Simulation summary

Calculations on rhombohedral AlInN$_{2}$ [R$\bar{3}$m] (uniaxially strained by +0.75% along [0001]) with GW (G0W0 from PBEsol) yield a theoretical E$_{gap}$ of 3.11 eV. As measured, Al0.5In0.5N (alloy, wurtzite, P63mc) has an optical gap of 2.56 eV (film, sputtered on sapphire, degenerate n-type 10^20-10^21 cm-3, Burstein-Moss shifted).